We ran r²SCAN on r²SCAN+rVV10 geometries on a surface Si atom (bonded to 3 Si, and to N of the adsorbate; 1.5 Å below the adsorbate-free surface's top heavy atom) beside reacted NF3 (split into N (on Si) and 3 × F (on Si)) on bare Si(100) p(2×2) surface with tilted dimers (coverage 0.85 per nm²) (remark: other products may be lower) and found that its net Bader charge of the silicon atom in the ground state is 0.81 e and its q_Bader(Si) with the core hole (hole charge included) is -0.37 e.

We ran r²SCAN on r²SCAN+rVV10 geometries on a Si atom (in C3H11HfO3Si; bonded to O and 3 C) of the adsorbed product of the step Hf-O-H* + SiMe3(NMe2) → Hf-O-SiMe3* + HNMe2 (earlier: HfCl4 binds at O-H and loses Cl as HCl, then H2O replaces the grafted group's Cl with OH, releasing HCl (three times)) on (101)-oriented α-cristobalite SiO2 with a single-silanol surface concentration of 4.9 × 10¹⁴ cm⁻² (coverage 0.61 per nm²) (remark: the product may have lower forms) and found that its net Bader charge of the silicon atom in the ground state is 2.90 e, its q_Bader(Si) with the core hole (hole charge included) is 2.25 e and its ΔN_Bader of the adsorbate (core-hole state minus ground state, overestimates charge transfer) is 0.09.